Calculated properties

## non-crystalline In–Ga–Zn oxide with [In]:[Ga]:[Zn] = 4:1:1, O atom (bonded to 3 In and 1 Ga; 2.88 Å from the defect) at interstitial H (charge -1; as H on metal; nearest metals In at 1.8 Å, In at 2.0 Å, In at 2.9 Å, In at 3.0 Å and Ga at 3.0 Å)
r2SCAN meta-GGA results
remark: not checked against measurements; a learned potential made the glass; usually not the lowest form at this charge; without the cell's charged background, about 0.2 eV higher per unit of positive charge; with the core hole its sign may differ
O 1s binding energy shift in the initial-state approximation, relative to the O mean in the pristine film: 0.10 eV
change in the atom's initial-state O 1s binding energy on introducing the defect: 0.07 eV

## bixbyite diindium trioxide (Ia-3, cubic), O-site H
DD-RSH-CAM + a hydrogenic model with r²SCAN's band mass results
remark: the host's gap may be too wide; this method missed its lab check
(+1/0) charge transition level above the VBM: 3.65 eV
(+1/0) charge transition level below the CBM: 0.03 eV

## 2H-WS2 (P63/mmc) with Br on 6.25% of the S sites (2.3×10²¹ cm⁻³), bulk layered crystal, periodic array of neutral dopants, at the undoped r2SCAN+rVV10 lattice, no spin-orbit coupling
r²SCAN on r²SCAN+rVV10 geometries results
remark: not checked against measurements
energy of the conduction valley at 0.25 of the way from K to H relative to the band edge (undoped host): 0.168 eV
change on doping in the energy of the conduction valley at 0.25 of the way from K to H relative to the band edge: 0.261 eV

## MnH⁺ → Mn⁺ + H in the gas phase
ωB97M-V//ωB97X-D3(BJ) results
remark: not checked against measurements
dissociation energy at 0 K: 2.03 eV

## gaseous SF4Br, name: bromotetrafluorosulfur
ωB97M-V without VV10//ωB97X-D3(BJ) results
remark: not checked against measurements; a species has a lower, rearranged form
α_iso (static, electronic): 7.62 Å^3

## gaseous SnMe3(OSiH3)⁻, doublet, anion of: trimethyl(siloxo)tin
ωB97X-D3(BJ) results
remark: the ion is at best metastable
ZPVE: 3.648 eV

## interstitial hydrogen impurity at the (011) twin interface in C54 TiSi2, 0.88 solute atoms per nm², with a the shortest axis and c the longest
r2SCAN meta-GGA results
minimum H-Ti distance: 1.83 Å
minimum H-Si distance: 1.92 Å
Bader charge of the H solute: -0.53 e
solute-induced expansion normal to the boundary (relative to the clean boundary): 0.01 Å

## hydroxylated α-Al2O3(0001) with a bridging OH density of 15.3 nm⁻², band of the O-H stretch of OH bonded to two Al (the higher in wavenumber of 2 such; 2 modes per cell) at the reacting site before the step O-H* + SiH2Cl2 → O-SiH2Cl* + HCl, 1.4 nm² cell
rev-vdW-DF2 results
average bond length for the stretching mode: 0.968 Å

## 3C-carborundum (F-43m, cubic), complex formed by C-site N and a vacancy on the C sublattice, in its lowest form at each charge
HSE06 hybrid DFT results
remark: not checked against measurements
lowest principal elastic dipole moment at charge 0 (positive sign: defect expands the lattice): -26.1 eV
intermediate principal elastic dipole component, charge 0 (sign convention: positive = expansive): -1.4 eV
P1 in the 0 charge state (elastic dipole principal values ordered P1 ≥ P2 ≥ P3, positive for dilatation of the crystal): 15.1 eV

## low-density amorphous structure of InGaZnO4 at 5.53 grams per cubic centimetre, O atom (of a hydroxyl; neighbours Ga at 1.95 Å (which has 4 O), Zn at 2.19 Å (4 O), In at 2.39 Å (6 O); H at 0.972 Å; 0.97 Å from the defect) at interstitial H (charge -1; as a hydroxyl; nearest metals In at 2.5 Å, Ga at 2.5 Å, Ga at 2.6 Å, Zn at 2.6 Å and In at 3.1 Å)
r2SCAN meta-GGA results
remark: such values missed their lab check; a learned potential made the glass; metals trap two of the electrons, and in HSE06 such forms are almost never as stable as charge +1; includes a lasting rearrangement of the glass
C_Q (e²qQ/h) of ¹⁷O: -5.98 MHz
electric field gradient asymmetry parameter: 0.35

## germanium-alloyed rutile TiO2 containing 1 Ge in place of Ti per 8 formula units, (110) film clamped to the lattice of MoO2, space group Cm, the ideal rutile cell's axes a ≤ b, single domain at 0 K and fixed strain
DFT-LDA results
remark: the same calculation in r2SCAN+rVV10 missed its lab check; for one orientation of the dopants; the cell is polar, so this may be a frozen ferroelectric's response; undoped rutile TiO2 comes out much too soft
⟨εs⟩: 56.4
static dielectric constant perpendicular to the film: 54.7
static εr (E ∥ a): 46.7
static κ along the b axis: 46.7
static permittivity εc: 75.8

## Cu2O(100) surface bearing 5.6 bridging OH groups per nm², representing the native oxide of copper, reaction Mo(NMe2)4 → Mo(NMe2)3* + NMe2* (with further changes of bonds; Mo(NMe2)4 = tetrakis(dimethylamido)molybdenum), 1.43 nm² cell
optB88-vdW//r²SCAN+rVV10 results
remark: not checked against measurements; other bonds change too
E(adsorbed products) − E(separated reactants): -1.62 eV

## elemental ruthenium (Ru) (P63/mmc, hexagonal), (11-20) surface, 16.2 Å slab, relaxed in the 1×1 cell, cut between atomic planes 1.35 Å apart
r2SCAN meta-GGA results
remark: r2SCAN probably overstates the clean faces' magnetism
electron work function: 4.31 eV
expt.: Ru (hcp, P63/mmc): work function 4.52 eV (photoelectric)

## a free-standing (011) film of 8 cation layers cut from monoclinic (P21/c) HfO2, with 3 × (O added as a peroxide) on each face per 37 Å² cell
r²SCAN+rVV10 results
remark: not checked against measurements
deviation of the cation interplanar spacing d_7,8 from its bulk value (planes indexed from the higher-vacuum-level surface): -2.9 %

## SiH4 adsorbed on Mo(110) precovered with 10.7 Si per nm², 1.12 nm² cell
r²SCAN+rVV10//rev-vdW-DF2 results
remark: the same calculation in rev-vdW-DF2 missed its lab check on clean surfaces; an adsorbed state may be short-lived; it may split as it lands; it binds differently on the clean surface
E_ads − E_ads(clean surface), positive if weaker: 2.53 eV

## α-cristobalite SiO2(101) surface with 2.4 trimethylsiloxy groups/nm² and 2.4 OH/nm², etch step (*O)Si(CH3)3 + HF(g) + NH3(g) → (*O)SiF(CH3)2 + CH4(g) + NH3(g) (HF replacing CH3, with NH3 as the proton's relay), 1.63 nm² cell
ωB97M-V//r²SCAN+rVV10 with a CCSD(T) cluster correction results
remark: not checked against measurements
pre-reaction coadsorption energy of both molecules, negative when bound: -1.28 eV
energy of reaction between the separated reactants and the separated products: -1.78 eV
energy of the adsorbed products relative to the separated reactants, before desorption: -2.43 eV